Computed values

rev-vdW-DF2 gives adsorbed Co(CH3CH(CH2)NC(CH3)NCH(CH3)CH3) on Co(0001) a r_max(C–N), adsorbate-internal bonds of 1.51 Å and an internal Co-N bond length of the adsorbate of 1.93 Å.
rev-vdW-DF2 predicts that AlH(iPr-amd) adsorbed on Al-terminated θ-CuAl2(001) (iPr-amd: N,N'-diisopropylacetamidinate) has a r_max(C–N), adsorbate-internal bonds of 1.56 Å and an internal Al-H bond length of the adsorbate of 1.61 Å.
rev-vdW-DF2 predicts that Mo((CH3)3CN)2(N(CH3)2)2(NH2) adsorbed on Mo/N-terminated β-Mo2N(001) has a r_max(C–N), adsorbate-internal bonds of 1.48 Å and an internal C-H bond length of the adsorbate of 1.15 Å.
rev-vdW-DF2 predicts that Ni(CH3NC(CH2)NCH3)(Me-amd) adsorbed on Si-terminated NiSi2(111) (Me-amd: N,N'-dimethylacetamidinate) has a r_max(C–N), adsorbate-internal bonds of 1.47 Å.
rev-vdW-DF2 gives AlH2(iPr-amd) adsorbed on Al/Ni-terminated NiAl(110) (iPr-amd: N,N'-diisopropylacetamidinate) a r_max(C–N), adsorbate-internal bonds of 1.46 Å and an internal Al-H bond length of the adsorbate of 1.89 Å.
rev-vdW-DF2 gives Sc(CH3NCH2)(N(CH3)2)2 adsorbed on Sc/Si-terminated ScSi(010) (axes c < a < b) (remark: the program warned about an electronic state) a r_max(C–N), adsorbate-internal bonds of 1.47 Å.
rev-vdW-DF2 predicts that Mo(CH3NCH2) adsorbed on Mo/Si-terminated tetragonal MoSi2(110) has a r_max(C–N), adsorbate-internal bonds of 1.47 Å.
rev-vdW-DF2 gives Al(N(CH3)2)2Cp adsorbed on Al/Ir-terminated IrAl(110) a r_max(C–N), adsorbate-internal bonds of 1.48 Å, a maximum C–C bond distance in the adsorbate of 1.52 Å and an internal Al-C bond length of the adsorbate of 2.19 Å.
rev-vdW-DF2 gives Ta((CH3)3CN)(N(CH3)2) adsorbed on Si-terminated TaSi2(10-12) a r_max(C–N), adsorbate-internal bonds of 1.52 Å.
rev-vdW-DF2 predicts that Zr(cyclo[CCHCHCHCH])(N(CH3)2)3 adsorbed on Si-terminated ZrSi2(021) (axes c < a < b) (remark: some starts fell apart, so it may be short-lived) has a r_max(C–N), adsorbate-internal bonds of 1.48 Å, a r_max(Zr–C), adsorbate-internal bonds of 2.72 Å and a maximum C–C bond distance in the adsorbate of 1.44 Å.
rev-vdW-DF2 predicts that NiO(dmap) adsorbed on Ni(111) (dmap: 1-dimethylamino-2-propoxide) has a r_max(C–N), adsorbate-internal bonds of 1.49 Å.
rev-vdW-DF2 gives Sc(CH3NC(CH3)NCH2)(Me-amd) adsorbed on Al/Sc-terminated Al3Sc(111) (Me-amd: N,N'-dimethylacetamidinate) a r_max(C–N), adsorbate-internal bonds of 1.46 Å, a r_max(Sc–C), adsorbate-internal bonds of 2.66 Å and a r(C–C) within the adsorbate of 1.50 Å.
rev-vdW-DF2 gives adsorbed Co(CH3CH(CH3)NCHCNCH(CH3)CH3) fragment on the mixed Co–Si-terminated (100) facet of CoSi a r_max(C–N), adsorbate-internal bonds of 1.50 Å and an internal Co-C bond length of the adsorbate of 1.99 Å.
rev-vdW-DF2 predicts that CH3NCC(CH2)O adsorbed on δ-Ni2Si(100) (b < a < c setting) with Ni termination has a r_max(C–N), adsorbate-internal bonds of 1.46 Å.
rev-vdW-DF2 predicts that Mo((CH3)3CN)2(CH3NCH2)(N(CH3)2) adsorbed on Si-terminated Mo3Si(110) has a r_max(C–N), adsorbate-internal bonds of 1.50 Å and a r(C–C) within the adsorbate of 1.54 Å.